{"formula": "GaAl2As3", "sg": "#156", "case": "-2% equibiaxial strain in (10-10)", "xc": "DFT-HSE06", "calculated direct band gap [eV]": 2.017}
{"formula": "ordered CdS0.75Se0.25", "sg": "#160", "xc": "DFT-HSE06", "calculated direct band gap [eV]": 1.687}
{"formula": "Sc2GaAlN4", "sg": "P4mm", "xc": "DFT-HSE06", "calculated direct band gap [eV]": 1.382}
{"formula": "CdHfN2", "sg": "#166", "xc": "DFT-HSE06", "calculated direct band gap [eV]": 3.300}
{"formula": "ordered Cd0.25Hg0.25Zn0.5Se", "sg": "#111", "xc": "DD-RSH-CAM", "calculated direct band gap [eV]": 1.613}
{"formula": "CsKS", "sg": "#131", "xc": "DFT-r2SCAN", "calculated direct band gap [eV]": 2.293}
{"formula": "C54 RuAl2", "case": "ε_biax = +1% in the (100) plane, all other strains zero", "xc": "rev-vdW-DF2", "remark": "doubtful: the gap is so narrow that the bands may be crossed or inverted", "calculated direct band gap [eV]": 1.155}
{"formula": "MgV2O6", "sg": "C2/m", "xc": "DFT-PBEsol", "calculated direct band gap [eV]": 2.672}
{"formula": "SnHfO3", "sg": "#11", "case": "fixed PbHfO3 cell", "xc": "DFT-PBEsol", "calculated direct band gap [eV]": 2.311}
{"formula": "tetragonal PdO", "sg": "#131", "lab value": "optical gap 0.6 eV (298 K, diffuse reflectance)", "xc": "r2SCAN50", "calculated direct band gap [eV]": 4.953}
{"formula": "AuNO3", "sg": "R-3c", "xc": "MS0", "calculated direct band gap [eV]": 0.487}
{"formula": "ordered Hg0.25Cd0.75Se0.75Te0.25", "sg": "#156", "xc": "M06-SX", "calculated direct band gap [eV]": 0.540}